1. NH2/NH-terminated β-Si3N4(0001) with 6.0 NH2 nm⁻² and 6.0 NH nm⁻², O atom (bonded to C and Ti; accepting an H bond from N; one of 4 alike) of intact adsorbed Ti(OMe)4, coverage 0.67 × 10¹⁴ cm⁻²: r2SCAN ΔSCF on r2SCAN+rVV10 geometries (remark: not checked against measurements) core-level O 1s binding-energy shift (relative to O bonded to C and Ti in gaseous Ti(OMe)4) -1.65 eV, initial-state part of the O 1s shift (relative to O bonded to C and Ti in gaseous Ti(OMe)4) -0.65 eV, final-state (screening) part of the O 1s shift (relative to O bonded to C and Ti in gaseous Ti(OMe)4) -1.00 eV
2. a-InGaZnO (In:Ga:Zn = 2:3:1), O atom (of a hydroxyl; neighbours Zn at 1.88 Å (which has 4 O), In at 2.11 Å (6 O); H at 0.980 Å; 0.98 Å from the defect) at interstitial H (charge -1; as a hydroxyl; nearest metals Zn at 2.3 Å, Ga at 2.5 Å, In at 2.7 Å, In at 3.0 Å and Ga at 3.1 Å): HSE06 ΔSCF on r2SCAN geometries (remark: a learned potential made the glass; it may ionize in a larger cell; metals trap two of the electrons, and in HSE06 such forms are almost never as stable as charge +1; includes a lasting rearrangement of the glass; without the cell's charged background, about 0.2 eV higher per unit of positive charge) core-level O 1s binding-energy shift (relative to its element's mean in the defect-free film) 0.66 eV
3. sandwich of m-phase HfO2(010) between tungsten (110) slabs (oxygen content raised by 5.6 atoms per nm²), O atom (bonded to 2 W at 2.08 to 2.23 Å, 1 Hf at 2.17 Å and 1 La at 2.79 Å; bonded to the added La; 1.7 Å into the monoclinic HfO2(010) from the electrode's outer plane) at La on Hf's site (2.7 Å into the monoclinic HfO2(010) from the electrode's outer plane) in a stack: LAK ΔSCF on r2SCAN geometries (remark: atoms' shifts narrowly missed their lab check; one small model of the interface; includes a wider rearrangement of the stack; atoms move off their sites) core-level O 1s binding-energy shift (relative to the same atom without the defect) -0.58 eV
4. amorphous In-Zn-O with In:Zn = 1:2, O atom (of those within 4 Å) whose 1s level changes most at an O vacancy holding two H (charge 0): LAK ΔSCF on r2SCAN geometries (remark: not checked against measurements; a learned potential made the glass; some sites include a lasting rearrangement of the glass) core-level O 1s binding-energy shift (relative to its element's mean in the defect-free film, mean over 8 sites) -0.13 eV, core-level O 1s binding-energy shift (relative to its element's mean in the defect-free film, lowest of 8 sites) -0.68 eV, core-level O 1s binding-energy shift (relative to its element's mean in the defect-free film, highest of 8 sites) 0.64 eV, scatter (1σ) of the core-level O 1s binding-energy shift (over 8 sites) 0.45 eV, core-level O 1s binding-energy shift (relative to its element's mean in the defect-free film, mean over the 3 sites where it's bonded to 2 In and 1 Zn) -0.15 eV, core-level O 1s binding-energy shift (relative to its element's mean in the defect-free film, mean over the 3 sites where it's bonded to 2 In and 2 Zn) -0.04 eV
5. a-InGaZnO (In:Ga:Zn = 1:1:4), O atom (neighbours Ga at 1.88 Å (which has 4 O), Zn at 2.00 Å (4 O), In at 2.21 Å (6 O), Zn at 2.35 Å (4 O)), quenched, defect-free, sample ID 6: r2SCAN ΔSCF (remark: not checked against measurements; a learned potential made the glass) core-level O 1s binding-energy shift (relative to its element's mean in the defect-free film) 0.37 eV
6. amorphous Al2O3/amorphous In3GaZn2O8 heterostructure, O atom (bonded to 1 Ga at 1.85 Å, 1 Zn at 1.89 Å and 1 In at 2.19 Å; 3.6 Å from the defect's centre; 1.7 Å into the amorphous In3GaZn2O8 from the interface) at an In vacancy with added H (charge -2; 2.3 Å into the amorphous In3GaZn2O8 from the interface) in a stack: PBEsol ΔSCF on HSE06 geometries (remark: atoms' shifts narrowly missed their lab check; one small model of the interface; includes a wider rearrangement of the stack; atoms move off their sites) core-level O 1s binding-energy shift (relative to the mean line inside the amorphous In3GaZn2O8 without the defect) -0.52 eV, initial-state part of the O 1s shift (relative to the mean line inside the amorphous In3GaZn2O8 without the defect) -0.81 eV, final-state (screening) part of the O 1s shift (relative to the mean line inside the amorphous In3GaZn2O8 without the defect) 0.29 eV
7. amorphous Ga-Zn-O with Ga:Zn = 2:1, O atom (neighbours Ga at 1.84 Å (which has 4 O), Ga at 1.87 Å (4 O), Ga at 1.95 Å (5 O)), quenched, defect-free, sample ID 4: r2SCAN ΔSCF (remark: not checked against measurements; a learned potential made the glass) core-level O 1s binding-energy shift (relative to its element's mean in the defect-free film) 0.22 eV
8. amorphous Ga-Zn-O with Ga:Zn = 5:1, O atom (of a hydroxyl; neighbours Ga at 1.84 Å (which has 4 O), Zn at 2.08 Å (4 O); H at 0.981 Å; 0.98 Å from the defect) at interstitial H (charge +1; as a hydroxyl; nearest metals Ga at 2.4 Å, Zn at 2.5 Å, Ga at 3.0 Å, Ga at 3.1 Å and Ga at 3.2 Å): r2SCAN ΔSCF (remark: a learned potential made the glass; without the cell's charged background, about 0.2 eV higher per unit of positive charge) core-level O 1s binding-energy shift (relative to its element's mean in the defect-free film) 1.66 eV
9. (-111)-oriented monoclinic ZrO2 after surface hydroxylation (4.5 × 10¹⁴ OH/cm² in bridging sites), O atom (bonded to C and Hf, and to Zr of the surface; one of 2 alike) of intact adsorbed Hf(OMe)4, coverage 0.75 × 10¹⁴ cm⁻²: r2SCAN ΔSCF on r2SCAN+rVV10 geometries (remark: not checked against measurements; a bond of the surface opens) core-level O 1s binding-energy shift (relative to O bonded to C and Hf in gaseous Hf(OMe)4) -0.66 eV, initial-state part of the O 1s shift (relative to O bonded to C and Hf in gaseous Hf(OMe)4) 0.66 eV, final-state (screening) part of the O 1s shift (relative to O bonded to C and Hf in gaseous Hf(OMe)4) -1.32 eV
10. amorphous In-Ga-O with In:Ga = 3:1, O atom (of a hydroxyl; neighbours Ga at 1.95 Å (which has 6 O), In at 2.18 Å (6 O); H at 0.984 Å; 0.98 Å from the defect) at two interstitial H from a split H2 (charge 0; as one H on metal and a hydroxyl; the metals nearest to either H are In at 1.9 Å, In at 2.4 Å, Ga at 2.4 Å, In at 2.5 Å and In at 2.9 Å): HSE06 ΔSCF on r2SCAN geometries (remark: a learned potential made the glass) core-level O 1s binding-energy shift (relative to its element's mean in the defect-free film) 1.14 eV
11. surface-hydroxylated bixbyite-structured In2O3(111) bearing 3.4 bridge-bonded OH per nm², O atom (in C5H7O2; bonded to C, and to In of the surface; one of 2 alike) of reacted acetylacetone (enol) (split into C5H7O2 (on In) and H (on O)), coverage 0.56 × 10¹⁴ cm⁻²: HSE06 ΔSCF on r2SCAN+rVV10 geometries (remark: not checked against measurements; other products may be lower) core-level O 1s binding-energy shift (relative to O bonded to C in gaseous Hacac) -1.37 eV
12. amorphous In-Zn oxide (In:Zn = 1:5), O atom (neighbours Zn at 1.90 Å (which has 4 O), Zn at 1.95 Å (4 O), In at 2.06 Å (5 O); 2.81 Å from the defect) at an O vacancy holding two H (charge 0; as two H on metals; the missing O was bonded to 4 Zn; nearest metals Zn at 1.9 Å, Zn at 1.9 Å, Zn at 2.3 Å, Zn at 2.4 Å and Zn at 3.1 Å): HSE06 ΔSCF on r2SCAN geometries (remark: not checked against measurements; a learned potential made the glass) core-level O 1s binding-energy shift (relative to its element's mean in the defect-free film) -0.68 eV
13. amorphous Ga-Zn-O with Ga:Zn = 1:2, O atom (neighbours Ga at 1.91 Å (which has 4 O), Zn at 2.01 Å (3 O), Zn at 2.01 Å (4 O), Zn at 2.01 Å (4 O); 2.94 Å from the defect) at an O vacancy holding one H (charge +1; as H on metal; the missing O was bonded to 1 Ga and 3 Zn; nearest metals Zn at 1.7 Å, Zn at 2.3 Å, Zn at 2.5 Å, Zn at 2.6 Å and Ga at 3.3 Å): r2SCAN ΔSCF (remark: not checked against measurements; a learned potential made the glass; includes a lasting rearrangement of the glass; without the cell's charged background, about 0.2 eV higher per unit of positive charge) core-level O 1s binding-energy shift (relative to its element's mean in the defect-free film) 0.19 eV
14. bare Ge(100) slab with p(2×2) dimer buckling, O atom (bonded to C, and to Ge of the surface) of intact adsorbed CF3COOH, coverage 0.78 × 10¹⁴ cm⁻²: r2SCAN ΔSCF on r2SCAN+rVV10 geometries (remark: not checked against measurements) core-level O 1s binding-energy shift (relative to O bonded to C in gaseous CF3COOH) -3.77 eV, initial-state part of the O 1s shift (relative to O bonded to C in gaseous CF3COOH) -0.58 eV, final-state (screening) part of the O 1s shift (relative to O bonded to C in gaseous CF3COOH) -3.19 eV
15. a-InGaZnO (In:Ga:Zn = 5:1:3), O atom (neighbours Zn at 2.02 Å (which has 5 O), In at 2.03 Å (5 O), In at 2.05 Å (6 O)), quenched, defect-free, sample ID 5: HSE06 ΔSCF on r2SCAN geometries (remark: not checked against measurements; a learned potential made the glass) core-level O 1s binding-energy shift (relative to its element's mean in the defect-free film) -0.40 eV
16. amorphous In-Zn-O with In:Zn = 1:1, O atom (neighbours Zn at 1.93 Å (which has 4 O), Zn at 1.97 Å (3 O), In at 2.21 Å (5 O), In at 2.49 Å (5 O); 2.77 Å from the defect) at an O vacancy with one H 2.2 Å away (charge -1; as H on metal; the missing O was bonded to 2 In and 1 Zn; the metals nearest to the vacant site are In at 1.6 Å, In at 1.8 Å, Zn at 2.3 Å, In at 3.2 Å and In at 3.3 Å): HSE06 ΔSCF on r2SCAN geometries (remark: not checked against measurements; a learned potential made the glass; the structure isn't a minimum in HSE06; it may ionize in a larger cell; metals trap two of the electrons, and in HSE06 such forms are almost never as stable as charge +1; without the cell's charged background, about 0.2 eV higher per unit of positive charge) core-level O 1s binding-energy shift (relative to its element's mean in the defect-free film) 0.05 eV